Q: What does r2SCAN+rVV10 give for C$_{6}$H$_{11}$N$_{3}$O$_{3}$ in P2$_{1}$?
A: The VB1–VB2 splitting is 0.00 eV.